Computed values

With LAK ΔSCF on r2SCAN geometries, we obtain for an O atom (neighbours Ga at 1.90 Å (which has 4 O), Ga at 1.98 Å (5 O), In at 2.20 Å (5 O), In at 2.23 Å (5 O); 2.24 Å from the defect) at an O vacancy (charge +2; the missing O was bonded to 3 In; nearest metals In at 1.9 Å, In at 2.3 Å, In at 2.3 Å, Ga at 3.0 Å and Ga at 3.5 Å) in amorphous InGaZnO4 (cooled at 3 K/ps) (remark: not checked against measurements; a learned potential made the glass; without the cell's charged background, about 0.2 eV higher per unit of positive charge) a core-level O 1s binding-energy shift (relative to its element's mean in the defect-free film) of 0.88 eV.
With transition-state theory on ωB97M-V//r2SCAN+rVV10, we obtain for the reaction O-SiMe2(NMe2)* + H2O → O-SiMe2(OH)* + HNMe2 (co-reactant's ligand exchange; following O-H* + SiMe2(NMe2)2 → O-SiMe2(NMe2)* + HNMe2; the grafted Si is bonded to one O of the surface) on hydroxylated (-111) surface of monoclinic HfO2, bearing 2.3 terminal and 2.3 bridging OH groups per square nanometre (1.31 nm² cell) (remark: r2SCAN+rVV10 missed its lab check on barriers; a higher saddle may lie on the way; the barrier may be largely the molecule's release from another site) a log10 of the rate of crossing the barrier in s⁻¹ (from the gas at 1 Torr, per free site, 300 °C) of -11.5, a log10 of the rate of crossing the barrier in s⁻¹ (from the gas at 1 Torr, per free site, 400 °C) of -9.7, a log10 of the rate constant of crossing the barrier in s⁻¹ (from the adsorbed state, 100 °C) of -23.1, a log10 of the rate constant of crossing the barrier in s⁻¹ (from the adsorbed state, 200 °C) of -15.6, a log10 of the rate constant of crossing the barrier in s⁻¹ (from the adsorbed state, 300 °C) of -10.7 and a log10 of the rate constant of crossing the barrier in s⁻¹ (from the adsorbed state, 400 °C) of -7.3.
Calculations on the band of the rock of CH3 bonded to N (the 2nd highest in wavenumber of 3 such; 2 modes per cell) at the reacting site after the step Si-H* + HfCp(NMe2)3 → Si-Hf(C5H5)(NMe2)2* + HNMe2 on Si(100)-(2×1), with one H on each dimer atom (1.2 nm² cell) with DFT (PBEsol) (remark: the product may have lower forms) yield a harmonic wavenumber (intensity-weighted mean) of 1094 cm-1.
Calculations on the NH2⁺ + WF2 + 2e⁻ fragmentation channel of gas-phase WF2(NH2) under electron impact with B2GP-PLYP-D3(BJ)//ωB97X-D3(BJ) (remark: not checked against measurements; a ground state's spin is unsure) yield a thermochemical threshold energy at 0 K of 14.93 eV.